Calculations on the reaction Si-H* + BuPO3H2 → Si-O2P(OH)Bu* + H2 (BuPO3H2 = butylphosphonic acid) on Si(100)-(2×1), with one H on each dimer atom (1.18 nm² cell, gas at 10 Pa) with transition-state theory on HSE06-D3(BJ)//r2SCAN+rVV10 (remark: r2SCAN+rVV10 missed its lab check on sticking probabilities) yield a log10 of the net rate per site in s⁻¹ at 150 °C, ignoring competing reactions of -3.3, a log10 of the net rate per site in s⁻¹ at 250 °C, ignoring competing reactions of -3.3, a log10 of the net rate per site in s⁻¹ at 350 °C, ignoring competing reactions of -3.2 and a log10 of the net rate per site in s⁻¹ at 450 °C, ignoring competing reactions of -3.1.
With transition-state theory on r2SCAN+rVV10, we obtain for the reaction O-H* + MoO2Cl2 → O-MoOCl2(OH)* on amorphous TiO$_{2}$ with 4.1×10¹⁴ OH/cm² (1.46 nm² supercell, gas pressure 10 Pa) (remark: this method missed its lab check on sticking probabilities; a lower path may exist; one patch of a glass that a learned potential made; the product can fall back, so it assumes a further step that takes 1 s; with estimated vibrations) a log10 of the net rate per site in s⁻¹ at 150 °C, ignoring competing reactions of -1.4, a log10 of the net rate per site in s⁻¹ at 250 °C, ignoring competing reactions of -2.1, a log10 of the net rate per site in s⁻¹ at 350 °C, ignoring competing reactions of -4.0 and a log10 of the net rate per site in s⁻¹ at 450 °C, ignoring competing reactions of -5.4.
Calculations on the reaction O-H* + HfCp(NMe2)3 → O-Hf(C5H5)(NMe2)2* + HNMe2 (HfCp(NMe2)3 = (cyclopentadienyl)tris(dimethylamido)hafnium) at a full inhibitor layer of methanesulfonic acid (bound by MeSO3H + OH* → CH3SO3* + H2O; 4.2 per nm²), less one molecule per cell, on amorphous HfO$_{2}$ with 6.7×10¹⁴ OH/cm² (1.19 nm² supercell, gas pressure 10 Pa) with transition-state theory on optB88-vdW//r2SCAN+rVV10 (remark: not checked against measurements; a spectator ligand has slipped on or left its metal; an unconfirmed saddle; one patch of a glass that a learned potential made; the reference layer relaxed to a lower form; with estimated vibrations) yield a log10 of the net rate per site in s⁻¹ at 150 °C, ignoring competing reactions of -13.3, a log10 of the net rate per site in s⁻¹ at 250 °C, ignoring competing reactions of -12.1 and a log10 of the net rate per site in s⁻¹ at 350 °C, ignoring competing reactions of -11.4.
With transition-state theory on HSE06-D3(BJ)//r2SCAN+rVV10, we obtain for the reaction O-H* + HfI4 → O-HfI3* + HI on amorphous SiO$_{2}$ with a methylated surface, used as a model of SiOCH, having 2.8 Si-CH$_{3}$ and 1.4 OH per square nanometer (1.45 nm² supercell, gas pressure 10 Pa) (remark: r2SCAN+rVV10 missed its lab check on sticking probabilities; one patch of a glass that a learned potential made; the slab may have a lower form) a log10 of the net rate per site in s⁻¹ at 150 °C, ignoring competing reactions of 4.0, a log10 of the net rate per site in s⁻¹ at 250 °C, ignoring competing reactions of 3.9, a log10 of the net rate per site in s⁻¹ at 350 °C, ignoring competing reactions of 3.7 and a log10 of the net rate per site in s⁻¹ at 450 °C, ignoring competing reactions of 3.3.
Calculations on the reaction MoOF4 → MoF4* + O* on pristine TiN(100) (1.16 nm² supercell, gas pressure 10 Pa) with transition-state theory on r2SCAN+rVV10 (remark: this method missed its lab check on sticking probabilities; the product can fall back, so it assumes a further step that takes 1 s; with estimated vibrations) yield a log10 of the net rate per site in s⁻¹ at 150 °C, ignoring competing reactions of -12.9, a log10 of the net rate per site in s⁻¹ at 250 °C, ignoring competing reactions of -8.2, a log10 of the net rate per site in s⁻¹ at 350 °C, ignoring competing reactions of -6.4 and a log10 of the net rate per site in s⁻¹ at 450 °C, ignoring competing reactions of -5.5.
With transition-state theory on r2SCAN+rVV10, we obtain for the reaction O-[C6H15Si]* + MoCl5 → O-MoCl4* + [C6H15Si]Cl at a full inhibitor layer of butyl(dimethylamino)dimethylsilane (bound by SiMe2(nBu)(NMe2) + H* → SiC6H15* + C2H7N; 2.7 per nm²), less one molecule per cell, on amorphous Al2O3 with 7.2 OH per nm² (1.11 nm² cell, gas at 10 Pa) (remark: not checked against measurements; from a constrained structure, not a true saddle; one patch of a glass that a learned potential made; the reference layer relaxed to a lower form; the slab has a lower form; the true top may be higher; with estimated vibrations) a log10 of the net rate per site in s⁻¹ at 250 °C, ignoring competing reactions of -6.1, a log10 of the net rate per site in s⁻¹ at 400 °C, ignoring competing reactions of -5.1 and a log10 of the net rate per site in s⁻¹ at 550 °C, ignoring competing reactions of -4.4.
With transition-state theory on r2SCAN+rVV10, we obtain for the reaction TiCl4 → TiCl3* + Cl* at a full inhibitor layer of (dimethylamino)trimethylsilane (bound by SiMe3(NMe2) → SiC5H14N* + ½ H2; 1.9 per nm²), less one molecule per cell, on clean (0001) surface of ruthenium (1.57 nm² supercell, gas pressure 10 Pa) (remark: not checked against measurements; an unconfirmed saddle; the product can fall back, so it assumes a further step that takes 1 s; with estimated vibrations) a log10 of the net rate per site in s⁻¹ at 150 °C, ignoring competing reactions of -4.7, a log10 of the net rate per site in s⁻¹ at 250 °C, ignoring competing reactions of -3.6 and a log10 of the net rate per site in s⁻¹ at 350 °C, ignoring competing reactions of -2.9.
With transition-state theory on r2SCAN+rVV10, we obtain for the reaction Mo(C6H6)2 → Mo(C6H6)* + C6H6 on β-Si$_{3}$N$_{4}$(0001) with 6.0 OH/nm² and 6.0 NH/nm² (1.50 nm² supercell, gas pressure 10 Pa) (remark: this method missed its lab check on sticking probabilities; a lower path may exist; a structure isn't fully relaxed; an upper limit; from a constrained structure, not a true saddle; the final products' energy is unknown; the product isn't quite the equation's; the slab has a lower form; with estimated vibrations) a log10 of the net rate per site in s⁻¹ at 150 °C, ignoring competing reactions of -27.3, a log10 of the net rate per site in s⁻¹ at 250 °C, ignoring competing reactions of -22.1, a log10 of the net rate per site in s⁻¹ at 350 °C, ignoring competing reactions of -18.6 and a log10 of the net rate per site in s⁻¹ at 450 °C, ignoring competing reactions of -16.0.
Calculations on the reaction BCl3 → BCl2* + Cl* (with further changes of bonds, opening one of the surface's Si-Ge bonds) on Cl-covered Si$_{0.5}$Ge$_{0.5}$(100)-(2×1) in which both atoms of every dimer carry one Cl each (1.22 nm² supercell, gas pressure 10 Pa) with transition-state theory on HSE06-D3(BJ)//r2SCAN+rVV10 (remark: r2SCAN+rVV10 missed its lab check on sticking probabilities; one random arrangement of the alloy; other bonds change too; the product can fall back, so it assumes a further step that takes 1 s) yield a log10 of the net rate per site in s⁻¹ at 150 °C, ignoring competing reactions of -24.2, a log10 of the net rate per site in s⁻¹ at 250 °C, ignoring competing reactions of -22.1, a log10 of the net rate per site in s⁻¹ at 350 °C, ignoring competing reactions of -20.7 and a log10 of the net rate per site in s⁻¹ at 450 °C, ignoring competing reactions of -19.6.
With transition-state theory on optB88-vdW//r2SCAN+rVV10, we obtain for the reaction MoO2Cl2 → MoO2Cl* + Cl* at a full inhibitor layer of aniline (bound by aniline → C6H6N* + ½ H2; 2.0 per nm²), less one molecule per cell, on bare W(110) (1.48 nm² cell, gas at 10 Pa) (remark: not checked against measurements; an unconfirmed saddle; the product can fall back, so it assumes a further step that takes 1 s; with estimated vibrations) a log10 of the net rate per site in s⁻¹ at 250 °C, ignoring competing reactions of 3.6, a log10 of the net rate per site in s⁻¹ at 400 °C, ignoring competing reactions of 2.9 and a log10 of the net rate per site in s⁻¹ at 550 °C, ignoring competing reactions of 2.4.
Calculations on the reaction Mo(cht)(CO)3 → Mo(cht)(CO)2* + CO* (Mo(cht)(CO)3 = tricarbonyl(cycloheptatriene)molybdenum) at a full inhibitor layer of pyridine (bound by pyridine → C5H4N* + ½ H2; 4.6 per nm²), less one molecule per cell, on clean (110) surface of molybdenum (1.54 nm² supercell, gas pressure 10 Pa) with transition-state theory on rev-vdW-DF2//r2SCAN+rVV10 (remark: not checked against measurements; a spectator ligand has slipped on or left its metal; from a constrained structure, not a true saddle; the inhibitors move aside, over an unknown barrier; the top may be a constrained point on the way into the layer; with estimated vibrations) yield a log10 of the net rate per site in s⁻¹ at 150 °C, ignoring competing reactions of -13.9, a log10 of the net rate per site in s⁻¹ at 250 °C, ignoring competing reactions of -11.9 and a log10 of the net rate per site in s⁻¹ at 350 °C, ignoring competing reactions of -10.5.
With transition-state theory on rev-vdW-DF2//r2SCAN+rVV10, we obtain for the reaction O-H* + Ru(C6H6)(chd) → O-Ru(chd)(C6H6·H)* (Ru(C6H6)(chd) = (benzene)(1,3-cyclohexadiene)ruthenium) on amorphous WO3 with 4.1 OH per nm² (a model of tungsten's native oxide) (1.46 nm² cell, gas at 10 Pa) (remark: this method missed its lab check on sticking probabilities; a lower path may exist; one patch of a glass that a learned potential made; the product can fall back, so it assumes a further step that takes 1 s; with estimated vibrations) a log10 of the net rate per site in s⁻¹ at 150 °C, ignoring competing reactions of -8.6, a log10 of the net rate per site in s⁻¹ at 250 °C, ignoring competing reactions of -9.9, a log10 of the net rate per site in s⁻¹ at 350 °C, ignoring competing reactions of -10.8 and a log10 of the net rate per site in s⁻¹ at 450 °C, ignoring competing reactions of -11.4.
With transition-state theory on optB88-vdW//r2SCAN+rVV10, we obtain for the reaction O-H* + Ru(PhEt)(Et-chd) → O-Ru(PhEt)(Et-chd·H)* (Ru(PhEt)(Et-chd) = (1-ethyl-1,4-cyclohexadiene)(ethylbenzene)ruthenium) on hydroxylated monoclinic ZrO$_{2}$ (-111) surface with a bridging OH density of 4.5 nm⁻² (1.33 nm² supercell, gas pressure 10 Pa) (remark: r2SCAN+rVV10 missed its lab check on sticking probabilities; a lower path may exist; the product can fall back, so it assumes a further step that takes 1 s; with estimated vibrations) a log10 of the net rate per site in s⁻¹ at 150 °C, ignoring competing reactions of -11.3, a log10 of the net rate per site in s⁻¹ at 250 °C, ignoring competing reactions of -12.0, a log10 of the net rate per site in s⁻¹ at 350 °C, ignoring competing reactions of -12.6 and a log10 of the net rate per site in s⁻¹ at 450 °C, ignoring competing reactions of -13.0.